Simulation summary

Na4ZrSnSe6 (sodium zirconium tin selenide) [P1] by DFT-r2SCAN (remark: doubtful: it includes the strain energy of another functional's geometry) => energy of formation -1.19 eV/atom
InGaSb2 [Pmn21] by DFT-PBE => energy of formation -0.13 eV/atom
HfWO4 (hafnium tungsten oxide) [Pmmm] by DFT-PBE (remark: doubtful: it includes the strain energy of another functional's geometry) => energy of formation -2.53 eV/atom
intermetallic BaCaAl2Ga6 [C222] by MACE-MPA-0 (machine-learned potential) => energy of formation -0.37 eV/atom
TiCuAl4 [P4/nmm] by PET-OMat-S (machine-learned potential) => energy of formation 0.03 eV/atom
ScAl2GaO6 [Cm] by MACE-MPA-0 (machine-learned potential) => energy of formation -2.90 eV/atom
ordered Zr0.5Ti0.5Br [P3m1], isolated sheet, 1-layer by PBE+D3(BJ) => energy of formation -0.93 eV/atom
ordered PtS0.5Se1.5 [P2/m] by PBE+D3(BJ) => energy of formation -0.39 eV/atom
SnNbVS6 (tin niobium vanadium sulfide) [Cm] by DFT-PBE (remark: doubtful: it includes the strain energy of another functional's geometry) => energy of formation -0.66 eV/atom
WMoTe4 [Pmn21], sheet, 1 layer by DFT (LDA) (remark: doubtful: it includes the strain energy of another functional's geometry) => energy of formation -0.15 eV/atom
MoNbSi8Ti4W2 [Amm2] by DFT-PBE => energy of formation -0.35 eV/atom
wurtz-stannite CdLi2S4Sn by DFT-PBE (remark: doubtful: it includes the strain energy of another functional's geometry) => energy of formation -0.86 eV/atom